Calculated properties

Formula, Space group, System, Functional, Remark, Result
Ta3VC4, Cmmm, -, DFT (PBEsol), -, density of electronic states g(E) within roughly 0.4 eV on either side of the Fermi level 0.383 states/eV per atom; relative energy vs. P21/m ordering 0.162 meV per atom
Mo4S3Te5, Pm, "+3% biaxial strain in the (001) plane, other dimensions held", PBE+D3(BJ), -, density of electronic states g(E) within roughly 0.4 eV on either side of the Fermi level 0.406 states/eV per atom; energy relative to the unstrained structure 22.73 meV per atom; average in-plane stress (tensile positive) 5.426 GPa
Ag2CuAl9, P4/mmm, +0.8% biaxial strain in the (001) plane, r2SCAN meta-GGA, -, density of electronic states g(E) within roughly 0.4 eV on either side of the Fermi level 0.343 states/eV per atom; energy relative to the unstrained structure 1.303 meV per atom; average in-plane stress (tensile positive) 1.375 GPa
W3TaS8, P-6m2, -, DFT (PBE), -, density of electronic states g(E) within roughly 0.4 eV on either side of the Fermi level 0.171 states/eV per atom
CdTe, P63/mmc, -, TPSS, doubtful, density of electronic states g(E) within roughly 0.4 eV on either side of the Fermi level 0.181 states/eV per atom
MoCr3O8, Cmmm, at 6 GPa, r2SCAN meta-GGA, -, density of electronic states g(E) within roughly 0.4 eV on either side of the Fermi level 0.252 states/eV per atom; DOS spin polarization near E_F 92.81 %; largest single-site spin moment (m_max) 2.605 μ_B
monoclinic TaTe2, C2/m, -, PBE+D3(BJ), -, density of electronic states g(E) within roughly 0.4 eV on either side of the Fermi level 0.373 states/eV per atom
Si3As4, I-43d, -, PBE+D3(BJ), -, density of electronic states g(E) within roughly 0.4 eV on either side of the Fermi level 0.290 states/eV per atom
Zr12MnCoTe4, P-62m, -, DFT (PBE), -, density of electronic states g(E) within roughly 0.4 eV on either side of the Fermi level 0.810 states/eV per atom
TiVC2, P4/mmm, -, r2SCAN meta-GGA, -, density of electronic states g(E) within roughly 0.4 eV on either side of the Fermi level 0.412 states/eV per atom
TiSnS4, P2/m, -, rVV10, -, density of electronic states g(E) within roughly 0.4 eV on either side of the Fermi level 0.213 states/eV per atom
LiNbS2, P-6m2, "-1.5% biaxial strain in the (0001) plane, other dimensions held", DFT (PBEsol), -, density of electronic states g(E) within roughly 0.4 eV on either side of the Fermi level 0.323 states/eV per atom; energy relative to the unstrained structure 4.955 meV per atom; average in-plane stress (tensile positive) -3.233 GPa
Si7C4Ge3, Cm, -, DFT (PBE), -, density of electronic states g(E) within roughly 0.4 eV on either side of the Fermi level 0.124 states/eV per atom
Nb3Si5C4Ge4, Pm, -, TPSS, -, density of electronic states g(E) within roughly 0.4 eV on either side of the Fermi level 0.332 states/eV per atom
W2MoReS8, Imm2, "-3.6% uniaxial strain along [100], other dimensions held", GFN1-xTB (tight binding), doubtful: it relaxed to a cell whose proportions differ from the given one's by over 8%, density of electronic states g(E) within roughly 0.4 eV on either side of the Fermi level 0.235 states/eV per atom; energy relative to the unstrained structure 11.01 meV per atom; tension-positive uniaxial stress -5.331 GPa
Ti2NbVO8, C2/m, at 3 GPa, DFT-LDA, -, density of electronic states g(E) within roughly 0.4 eV on either side of the Fermi level 0.402 states/eV per atom; DOS spin polarization near E_F 64.23 %; largest single-site spin moment (m_max) 1.181 μ_B